When trigonal InGa₃Te₃Se (P3m1, no. 156) (-1.5% biaxial strain in the (0001) plane) is calculated with r²SCAN+D3(BJ), the cell length a is 3.998 Å, the c is 17.12 Å, the ρ is 5.506 g/cm3, the mean nearest-neighbour (NN) spacing is 2.578 Å, the shortest Se nearest-neighbour distance is 2.639 Å and the distance from Se to its farthest first-shell neighbor is 2.639 Å.

We ran DFT-PBEsol on tetragonal CoPdSn₄ (P4/mmm, no. 123) and found that its bulk elastic modulus is 99 GPa.

When RbK3Na4S4 (I4mm) is calculated with DFT (r2SCAN), the ρ is 2.224 g/cm3, the mean nearest-neighbour (NN) spacing is 2.933 Å, the cell length a is 6.516 Å, the c is 14.87 Å, the avg. distance from K to its 9 NNs is 3.426 Å and the avg. distance from Rb to its 9 NNs is 3.443 Å.

We ran DFT-PBEsol on monoclinic Ca₂N₂H (C2/c, no. 15) (remark: without LO-TO splitting) and found that its highest optical phonon frequency at Γ is 1301 cm^-1.

When Ta2CrIr (P4/mmm) (-3.6% biaxial strain in the (001) plane) is calculated with hybrid DFT (HSE06), the electronic DOS in a window of about ±0.2 eV centered on the Fermi energy is 0.346 states/eV per atom and the mean carrier speed at the Fermi energy is 4.855 10⁵ m/s.

When monoclinic Au₂AgPdIn₂ (C2, no. 5) is calculated with MACE-MPA-0 (machine-learned potential), the Poisson's ratio ν_H in the Hill approximation is 0.406, the v_L (polycrystal) is 3.180 km/s, the aggregate shear-wave velocity V_S is 1.262 km/s and the θ_D from elastic constants is 160.0 K.

When TlCdRhCl6 (P312) is calculated with rMS-RPBEl, the volume per atom is 31.2 Å³/atom.

When trigonal BeTe (P3̄m1, no. 164) is calculated with PBEsol+D3, the calculated minimum direct energy gap is 2.471 eV. Experimentally, BeTe (F-43m) has a smallest direct gap of 4.2 eV.